Simulation summary

| Crystal | Space group | Method | Mean energy of a set of vacancies [eV] |
|---|---|---|---|
| Sc3Sn | P63/mmc | DFT (r2SCAN) | 1.49 |
| Ti₄Fe₃Co | R-3m | DFT (r2SCAN) | 1.66 |
| SrTh2SiBiSb | P3m1 | r²SCAN+rVV10 | 2.84 |
| Sr₂IrSi | Amm2 | r²SCAN+rVV10 | 1.48 |
| ScTaRe₃Al | P6₃mc | DFT (r2SCAN) | 3.07 |
| Sc₂Nb₃Si₄ | Cmcm | DFT (r2SCAN) | 1.23 |
| YNiAl₂ | Cmcm | r²SCAN+rVV10 | 2.29 |
| MgNiCu | Imma | DFT (r2SCAN) | 1.41 |